{"compound": "IrRh6Cd intermetallic", "space_group": "P4/mmm", "method": "PET-OMAD-S (machine-learned potential)", "minimum optical phonon frequency ω_min at the Γ point (imaginary modes negative) [cm⁻¹]": 105.9}
{"compound": "In2Ga3P4Sb", "space_group": "Cm", "method": "PET-MAD-S 1.6 (machine-learned potential)", "minimum optical phonon frequency ω_min at the Γ point (imaginary modes negative) [cm⁻¹]": 56.01}
{"compound": "Ni4In intermetallic", "space_group": "Imma", "method": "PET-OMat-S (machine-learned potential)", "minimum optical phonon frequency ω_min at the Γ point (imaginary modes negative) [cm⁻¹]": 32.87}
{"compound": "CrFe3", "space_group": "P-6m2", "method": "DFT-PBEsol", "minimum optical phonon frequency ω_min at the Γ point (imaginary modes negative) [cm⁻¹]": 123.9}
{"compound": "BePb3S4", "space_group": "P-43m", "method": "DFT-PBEsol", "minimum optical phonon frequency ω_min at the Γ point (imaginary modes negative) [cm⁻¹]": 16.95}
{"compound": "Ni3AgInBi intermetallic", "space_group": "P-6m2", "method": "DFT-PBEsol", "minimum optical phonon frequency ω_min at the Γ point (imaginary modes negative) [cm⁻¹]": -55.46}
{"compound": "Ga4Al3NAs6", "space_group": "R3m", "method": "PET-OMat-S (machine-learned potential)", "minimum optical phonon frequency ω_min at the Γ point (imaginary modes negative) [cm⁻¹]": 34.06}
{"compound": "YGaN2 (yttrium gallium nitride)", "space_group": "C2/m", "method": "SevenNet-l3i5+D3(BJ) (machine-learned potential)", "minimum optical phonon frequency ω_min at the Γ point (imaginary modes negative) [cm⁻¹]": -138.7}
{"compound": "Ba2AgAuIn intermetallic", "space_group": "Imm2", "method": "PET-MAD-S 1.6 (machine-learned potential)", "minimum optical phonon frequency ω_min at the Γ point (imaginary modes negative) [cm⁻¹]": 47.43}
{"compound": "Zr5Ni3 intermetallic", "space_group": "P4/mmm", "method": "EAM (force field)", "minimum optical phonon frequency ω_min at the Γ point (imaginary modes negative) [cm⁻¹]": 71.41}
{"compound": "CsPH", "space_group": "C2/m", "method": "DFT-PBEsol", "minimum optical phonon frequency ω_min at the Γ point (imaginary modes negative) [cm⁻¹]": 50.71}
{"compound": "Nb3VS8", "space_group": "P-6m2", "method": "rVV10", "minimum optical phonon frequency ω_min at the Γ point (imaginary modes negative) [cm⁻¹]": 20.07}
{"compound": "SrPdIrAl5", "space_group": "Imm2", "method": "PET-OMat-S (machine-learned potential)", "minimum optical phonon frequency ω_min at the Γ point (imaginary modes negative) [cm⁻¹]": 68.93}
{"compound": "V3Ga3Al2 intermetallic", "space_group": "Pmmm", "method": "DFT-HSE06", "minimum optical phonon frequency ω_min at the Γ point (imaginary modes negative) [cm⁻¹]": 118.1}
{"compound": "Si2HCl5", "space_group": "P21/c", "system": "at 1.5 GPa", "method": "PET-MAD-S 1.6+D3(BJ) (machine-learned potential)", "minimum optical phonon frequency ω_min at the Γ point (imaginary modes negative) [cm⁻¹]": 27.84}
{"compound": "PbWO4 (lead tungsten oxide)", "space_group": "I41/amd", "method": "DFT-PBEsol", "minimum optical phonon frequency ω_min at the Γ point (imaginary modes negative) [cm⁻¹]": 46.63, "orientationally averaged electronic relative permittivity εr,∞": 4.189, "n∞ (orientational average)": 2.047, "birefringence (ne − no)": 0.202, "expt.": "PbWO4 (I41/a): electronic permittivity = 4.3 (single crystal, in the basal plane, 293 K, infrared reflectivity oscillator fit); PbWO4 (scheelite, I41/a): refractive index = 2.17 (single crystal, at 600 nm, lower of two principal indices); PbWO4 (stolzite, I41/a): size of the birefringence = 0.08 (at 589 nm)"}